DFT results

When tetragonal UPt2P2 (uranium platinum phosphide) [P4/nmm] is calculated with r2SCAN meta-GGA, the DOS within ~0.2 eV of E<sub>F</sub> is 0.924 states/eV per atom, the near-E<sub>F</sub> spin polarization is 69.72 % and the highest spin magnetic moment among all atomic sites is 2.425 μ_B.

When Cs4F3Br [Pmmm] is calculated with PBEsol0, the calculated electronic band gap is 6.3 eV.